DFT results

1. Zr₂Ge (space group P4/nmm, no. 129): PET-MAD-S 1.6 (machine-learned potential) C44 48.69 GPa, ν_H 0.334, longitudinal wave velocity of the polycrystalline aggregate 4.785 km s⁻¹, transverse elastic wave velocity in the polycrystal 2.388 km s⁻¹, Θ_D (elastic) 291.9 K
2. Ca₂Ir₄ZnSn₃ (space group P-4m2, no. 115): PET-OMAD-S (machine-learned potential) C44 24.53 GPa, ν_H 0.404, longitudinal wave velocity of the polycrystalline aggregate 3.745 km s⁻¹, transverse elastic wave velocity in the polycrystal 1.503 km s⁻¹, Θ_D (elastic) 186.3 K
3. Zr6SiP2 (space group P-62m): PET-OMAD-S (machine-learned potential) C44 77.29 GPa, ν_H 0.282, longitudinal wave velocity of the polycrystalline aggregate 5.811 km s⁻¹, transverse elastic wave velocity in the polycrystal 3.204 km s⁻¹, Θ_D (elastic) 402.2 K
4. MgLa₂Zn₃ (space group P4/mmm, no. 123): SevenNet-0 (machine-learned potential) C44 14.64 GPa, ν_H 0.355, longitudinal wave velocity of the polycrystalline aggregate 3.139 km s⁻¹, transverse elastic wave velocity in the polycrystal 1.486 km s⁻¹, Θ_D (elastic) 173.5 K
5. Mg₄Pt₂PdCu (space group R-3m, no. 166): PET-OMat-S (machine-learned potential) C44 24.46 GPa, ν_H 0.389, longitudinal wave velocity of the polycrystalline aggregate 3.913 km s⁻¹, transverse elastic wave velocity in the polycrystal 1.669 km s⁻¹, Θ_D (elastic) 223.4 K
6. In₄Al₃P₆Sb (space group R3m, no. 160): vdW-DF2 C44 27.96 GPa, ν_H 0.248, empirically predicted hardness H_V 4.701 GPa, longitudinal wave velocity of the polycrystalline aggregate 4.983 km s⁻¹, transverse elastic wave velocity in the polycrystal 2.884 km s⁻¹, Θ_D (elastic) 318.2 K
7. MgPd₄Cu₄ (space group I4/mmm, no. 139): PET-OMat-S (machine-learned potential) C44 74.11 GPa, ν_H 0.336, longitudinal wave velocity of the polycrystalline aggregate 4.602 km s⁻¹, transverse elastic wave velocity in the polycrystal 2.287 km s⁻¹, Θ_D (elastic) 317.5 K
8. CsRbHg₂SbP (space group P-3m1, no. 164): AM05 C44 12.71 GPa, ν_H 0.253, longitudinal wave velocity of the polycrystalline aggregate 2.825 km s⁻¹, transverse elastic wave velocity in the polycrystal 1.624 km s⁻¹, Θ_D (elastic) 165.1 K
9. Ti₂MnRh₂NiGa₂ (space group P-4m2, no. 115): PET-OMat-S (machine-learned potential) C44 95.26 GPa, ν_H 0.329, longitudinal wave velocity of the polycrystalline aggregate 5.679 km s⁻¹, transverse elastic wave velocity in the polycrystal 2.869 km s⁻¹, Θ_D (elastic) 401.6 K
10. NiCu₄Al₂ (space group R-3m, no. 166): EAM (force field) (remark: doubtful: it relaxed to a cell whose proportions differ from the given one's by over 8%) C44 22.32 GPa, ν_H 0.366, longitudinal wave velocity of the polycrystalline aggregate 4.095 km s⁻¹, transverse elastic wave velocity in the polycrystal 1.882 km s⁻¹, Θ_D (elastic) 267.8 K
11. MgSiCo₂ (space group Fm-3m, no. 225): r²SCAN C44 123.3 GPa, ν_H 0.254, longitudinal wave velocity of the polycrystalline aggregate 7.290 km s⁻¹, transverse elastic wave velocity in the polycrystal 4.184 km s⁻¹, Θ_D (elastic) 618.9 K
12. ScCrFe₂C (space group P4/mmm, no. 123): PET-OMat-S (machine-learned potential) C44 74.86 GPa, ν_H 0.256, longitudinal wave velocity of the polycrystalline aggregate 6.589 km s⁻¹, transverse elastic wave velocity in the polycrystal 3.774 km s⁻¹, Θ_D (elastic) 549.5 K
13. Ni6CoSi7 (space group P4/mmm): MACE-MPA-0 (machine-learned potential) C44 39.99 GPa, ν_H 0.444
14. UCr₄C₄ (space group I4/m, no. 87): SevenNet-l3i5 (machine-learned potential) C44 69.25 GPa, ν_H 0.343, longitudinal wave velocity of the polycrystalline aggregate 5.488 km s⁻¹, transverse elastic wave velocity in the polycrystal 2.681 km s⁻¹, Θ_D (elastic) 408.1 K
15. SrPd₂GaAl (space group I-4m2, no. 119): PET-OMat-S (machine-learned potential) C44 29.43 GPa, ν_H 0.371, longitudinal wave velocity of the polycrystalline aggregate 3.892 km s⁻¹, transverse elastic wave velocity in the polycrystal 1.764 km s⁻¹, Θ_D (elastic) 215.7 K
16. AgCuTeO₄ (space group I-4, no. 82): rVV10 C44 4.27 GPa, ν_H 0.414, longitudinal wave velocity of the polycrystalline aggregate 3.217 km s⁻¹, transverse elastic wave velocity in the polycrystal 1.233 km s⁻¹, Θ_D (elastic) 167.3 K
17. HgCdTe₂ (space group P6₃mc, no. 186): Stillinger-Weber (force field) C44 15.42 GPa, ν_H 0.323, longitudinal wave velocity of the polycrystalline aggregate 3.059 km s⁻¹, transverse elastic wave velocity in the polycrystal 1.566 km s⁻¹, Θ_D (elastic) 161.4 K
18. MnAgGa2Te4 (space group I-42m): PET-OMat-S (machine-learned potential) C44 20.95 GPa, ν_H 0.356, longitudinal wave velocity of the polycrystalline aggregate 3.068 km s⁻¹, transverse elastic wave velocity in the polycrystal 1.451 km s⁻¹, Θ_D (elastic) 153.4 K
19. Sn₄Si₃ (space group R3m, no. 160): PET-OMat-S (machine-learned potential) C44 23.85 GPa, ν_H 0.260, empirically predicted hardness H_V 4.105 GPa, longitudinal wave velocity of the polycrystalline aggregate 4.287 km s⁻¹, transverse elastic wave velocity in the polycrystal 2.442 km s⁻¹, Θ_D (elastic) 262.8 K
20. Mn₂C (space group P6₃/mmc, no. 194), same cell size and shape as Mn₂N: PET-OMat-S (machine-learned potential) C44 205.9 GPa, ν_H 0.202, longitudinal wave velocity of the polycrystalline aggregate 8.616 km s⁻¹, transverse elastic wave velocity in the polycrystal 5.263 km s⁻¹, Θ_D (elastic) 839.1 K
21. Ag2MnTeO6 (space group R3): SevenNet-0+D3(BJ) (machine-learned potential) C44 3.30 GPa, ν_H 0.425
22. Fe₆Cu₃PdIr₂ (space group P4/mmm, no. 123): PET-OMat-S (machine-learned potential) C44 115.2 GPa, ν_H 0.270, longitudinal wave velocity of the polycrystalline aggregate 4.902 km s⁻¹, transverse elastic wave velocity in the polycrystal 2.752 km s⁻¹, Θ_D (elastic) 391.1 K
23. Al₄BP₅ (space group R3m, no. 160): PET-OMAD-S (machine-learned potential) C44 41.62 GPa, ν_H 0.281, empirically predicted hardness H_V 6.985 GPa, longitudinal wave velocity of the polycrystalline aggregate 7.897 km s⁻¹, transverse elastic wave velocity in the polycrystal 4.359 km s⁻¹, Θ_D (elastic) 545.2 K
24. BaZnC₂O₆ (space group R-3m, no. 166): MACE-MPA-0 (machine-learned potential) C44 12.60 GPa, ν_H 0.348, longitudinal wave velocity of the polycrystalline aggregate 5.101 km s⁻¹, transverse elastic wave velocity in the polycrystal 2.464 km s⁻¹, Θ_D (elastic) 351.0 K
25. Ti4GaAlN2 (space group P-6m2): PET-OMat-S (machine-learned potential) C44 118.3 GPa, ν_H 0.211, longitudinal wave velocity of the polycrystalline aggregate 7.582 km s⁻¹, transverse elastic wave velocity in the polycrystal 4.590 km s⁻¹, Θ_D (elastic) 638.9 K
26. Co₃Pt₂Pd₂Ni (space group P-4m2, no. 115): MACE-MPA-0 (machine-learned potential) C44 125.7 GPa, ν_H 0.305, longitudinal wave velocity of the polycrystalline aggregate 5.049 km s⁻¹, transverse elastic wave velocity in the polycrystal 2.675 km s⁻¹, Θ_D (elastic) 374.3 K
27. ZrRu₂Si₃ (space group I4/mmm, no. 139): MACE-MPA-0 (machine-learned potential) C44 20.62 GPa, ν_H 0.388, longitudinal wave velocity of the polycrystalline aggregate 5.407 km s⁻¹, transverse elastic wave velocity in the polycrystal 2.315 km s⁻¹, Θ_D (elastic) 307.3 K
28. TaS (space group P6₃/mmc, no. 194): PET-OMat-S (machine-learned potential) C44 155.3 GPa, ν_H 0.270, longitudinal wave velocity of the polycrystalline aggregate 5.444 km s⁻¹, transverse elastic wave velocity in the polycrystal 3.058 km s⁻¹, Θ_D (elastic) 407.5 K
29. Al₂LaSi₂ (space group P4/mmm, no. 123): PET-OMAD-S (machine-learned potential) C44 43.42 GPa, ν_H 0.300, longitudinal wave velocity of the polycrystalline aggregate 5.579 km s⁻¹, transverse elastic wave velocity in the polycrystal 2.984 km s⁻¹, Θ_D (elastic) 373.7 K
30. Nb₃Co₂Cu (space group P4/mmm, no. 123): MACE-MPA-0 (machine-learned potential) C44 69.39 GPa, ν_H 0.374, longitudinal wave velocity of the polycrystalline aggregate 5.051 km s⁻¹, transverse elastic wave velocity in the polycrystal 2.267 km s⁻¹, Θ_D (elastic) 311.7 K
31. TaCoRh₆ (space group P4/mmm, no. 123): SevenNet-l3i5 (machine-learned potential) C44 109.9 GPa, ν_H 0.351, longitudinal wave velocity of the polycrystalline aggregate 5.266 km s⁻¹, transverse elastic wave velocity in the polycrystal 2.521 km s⁻¹, Θ_D (elastic) 348.0 K
32. Ba₂SrZr₂TiO₉ (space group P-3m1, no. 164): SevenNet-0 (machine-learned potential) C44 91.29 GPa, ν_H 0.262, longitudinal wave velocity of the polycrystalline aggregate 6.933 km s⁻¹, transverse elastic wave velocity in the polycrystal 3.935 km s⁻¹, Θ_D (elastic) 535.8 K